DFT results

baddeleyite-type hafnia, Ir at the Hf position, net spin 1 μB at charge -2 and 0 μB at charge -3 by DD-r²SCAN (remark: one charge is never the lowest (negative U); the host also self-traps holes; such values missed their lab check) → emission width at 0 K (hole capture at charge -3) 0.46 eV
gallium(III) nitride, Sc at the Ga position complexed with a vacant Ga site, net spin 3 μB at charge 0 and 2 μB at charge -1 by DD-r²SCAN (remark: the spin is unsure; such values missed their lab check) → emission width at 0 K (electron capture at charge 0) 0.37 eV, emission width at 0 K (hole capture at charge -1) 0.34 eV
C (space group Fd-3m), interstitial H, net spin 1 μB at charge 0 and 0 μB at charge -1 by r²SCAN (remark: such values missed their lab check) → emission width at 0 K (electron capture at charge 0) 0.27 eV, emission width at 0 K (hole capture at charge -1) 0.25 eV
beta-Si3N4 (space group P63/m), P on N's site, on the N site with 3 Si neighbours at a mean 1.73 Å, net spin 1 μB at charge +1 and 0 μB at charge 0, in a metastable form at charge 0 by DD-r²SCAN (remark: one charge is never the lowest (negative U); such values missed their lab check) → emission width at 0 K (electron capture at charge +1) 0.63 eV, emission width at 0 K (hole capture at charge 0) 0.59 eV